formula, space group, theory, result
Ir₂V₅Zr, P-4m2, r2SCAN, mass density 10.44 g/cm³; average nearest-neighbor distance ⟨dNN⟩ 2.477 Å; lattice parameter a 4.868 Å; lattice parameter c 4.902 Å; mean interatomic distance between vanadium and its 14 nearest neighbouring atoms 2.832 Å
PtNiCo₈Ir₂, C2, PBEsol, mass density 13.30 g/cm³; average nearest-neighbor distance ⟨dNN⟩ 2.477 Å; lattice parameter a 8.392 Å; b 7.622 Å; lattice parameter c 4.400 Å; lattice parameter β (conventional cell) 100.1 degrees
Cd₅Mg₃Si₄, P-43m, r2SCAN, mass density 4.823 g/cm³; average nearest-neighbor distance ⟨dNN⟩ 2.746 Å; lattice parameter a 6.360 Å; mean interatomic distance between magnesium and its 4 nearest neighbouring atoms 2.746 Å; mean interatomic distance between cadmium and its 4 nearest neighbouring atoms 2.759 Å
Al3GaP4S12Se4, P1, r2SCAN, mass density 2.842 g/cm³; average nearest-neighbor distance ⟨dNN⟩ 2.115 Å; lattice parameter a 8.027 Å; b 8.848 Å; lattice parameter c 9.924 Å; mean interatomic distance between aluminum and its 4 nearest neighbouring atoms 2.306 Å
La₅As₃PSb, Cm, PBEsol, mass density 6.120 g/cm³; average nearest-neighbor distance ⟨dNN⟩ 3.031 Å; lattice parameter a 14.42 Å; b 4.342 Å; lattice parameter c 10.69 Å; lattice parameter β (conventional cell) 119.6 degrees
Ru₂NiCuLa₂Ge₄, C222, r2SCAN, mass density 8.089 g/cm³; average nearest-neighbor distance ⟨dNN⟩ 2.580 Å; lattice parameter a 5.836 Å; b 10.76 Å; lattice parameter c 5.838 Å; mean interatomic distance between nickel and its 4 nearest neighbouring atoms 2.409 Å
Cu₅ZrHf₂, I4/mmm, r2SCAN, mass density 10.32 g/cm³; average nearest-neighbor distance ⟨dNN⟩ 2.669 Å; lattice parameter a 4.577 Å; lattice parameter c 23.54 Å; mean interatomic distance between zirconium and its 9 nearest neighbouring atoms 2.787 Å; mean interatomic distance between hafnium and its 9 nearest neighbouring atoms 2.756 Å
AuAgLa₄Li₂O₄Se₄, I-42m, HSE06, mass density 6.715 g/cm³; average nearest-neighbor distance ⟨dNN⟩ 2.519 Å; lattice parameter a 5.807 Å; lattice parameter c 18.39 Å; mean interatomic distance between silver and its 8 nearest neighbouring atoms 2.784 Å; mean interatomic distance between gold and its 8 nearest neighbouring atoms 2.782 Å